First-principles data

## YRhPtSi₂ (yttrium rhodium platinum silicide) (space group P4/nmm, #129)
r2SCAN meta-GGA results
energy of formation: -1.2 eV/atom

## CaPdCd₂ intermetallic (space group Cmcm, #63)
r2SCAN meta-GGA results
net moment: 0.0 μB/atom

## CsMgTaO₄ (cesium magnesium tantalum oxide) (space group I-4, #82)
r2SCAN meta-GGA results
net moment: 0.0 μB/atom

## Bi2ZnB2O7 (space group P-421m)
r2SCAN+rVV10 results
shear modulus: 64 GPa
Young's modulus: 165 GPa

## BaHgSiTe₄ (space group I222, #23)
HSE06 hybrid DFT results
calculated band gap: 1.0 eV

## SbSeOF₇ (space group P1, #1)
r2SCAN+D4 results
density: 3.84 g/cm³
energy above competing phases: -31 meV/atom

## TlNd(CN)4 (space group P4/nbm)
r2SCAN meta-GGA results
remark: 4f moments left out
net moment: 0.0 μB/atom

## CoScAc₂O₆ (cobalt scandium actinium oxide) (space group Fm-3m, #225)
r2SCAN+U results
energy of formation: -3.2 eV/atom

## SbSF (space group Pmc2₁, #26)
HSE06 hybrid DFT results
calculated least direct gap: 2.63 eV

## ThAsTe (space group P4/nmm, #129)
r2SCAN+rVV10 results
net moment: 0.0 μB/atom

## Th(SO₄)₂ (space group I4/m, #87)
r2SCAN+rVV10 results
energy of formation: -2.3 eV/atom
measured: Th(SO4)2 (phase not stated): formation enthalpy -606.1 kcal/mol (single crystal, 298 K, assessed value, from decomposition pressures and drop calorimetry)

## Li₂MnF₅ (lithium manganese fluoride) (space group C2/c, #15)
HSE06 hybrid DFT results
calculated least direct gap: 4.25 eV

## RbFeSe₂ (rubidium iron selenide) (space group I-42d, #122)
r2SCAN+rVV10 results
net moment: 0.0 μB/atom

## AgFe₂GaTe₄ (silver iron gallium telluride) (space group I-42m, #121)
r2SCAN+rVV10 results
largest atomic moment: 3.27 μB
magnetisation: 0.00 T

## SrFeSi₂O₆ (space group Cmcm, #63)
r2SCAN+U results
volume: 15 Å³/atom

## Ca2BiH (space group I-42d), no spin
DFT (PBE) results
volume: 25 Å³/atom